Computed values

## hexagonal Cr2AlC(0001)/cubic ZnS(111)A interface
r2SCAN+rVV10 results
minimum distance across the interface d_min: 2.35 Å
interface dipole: 1.35 eV

## Ta(110) on YF3(001) (β-YF3 structure)
r2SCAN+rVV10 with HSE06 band edges results
n-SBH: 3.47 eV

## I-4 Zr3Te(100) on P4mm PbTiO3(100)
r2SCAN+rVV10 with HSE06 band edges results
remark: this method failed a lab check: a barrier's change between two metals on one substrate
n-SBH: 0.215 eV
p-SBH: 2.64 eV

## hexagonal Ti(0001)/cubic SrO(100) interface
r2SCAN+rVV10 results
remark: this method failed a lab check: work of separation
work of separation per unit area: 1.43 J/m²

## NiCuAl3 [P3m1]
GGA-PBEsol results
average volume per atom: 13.9 A^3/atom

## TiN(001)/Hf-terminated SrHfO3(101) (orthorhombic perovskite structure)
r2SCAN+rVV10 results
remark: this method failed a lab check: a work of adhesion's change between two substrates
interface separation energy: 2.52 J/m²
adhesion work (no more than twice the surface energy of the metal): 2.52 J/m²

## antifluorite Rh2P(110)/hexagonal AlN(11-20) interface
r2SCAN+rVV10 results
minimum distance across the interface d_min: 2.13 Å
interface dipole: 0.544 eV

## Fm-3m NaBr(100) on I-4 ZnGa2Te4(001), fit 2
r2SCAN+rVV10 results
work of separation per unit area: 0.388 J/m²
minimum distance across the interface d_min: 2.74 Å
interface dipole: -1.55 eV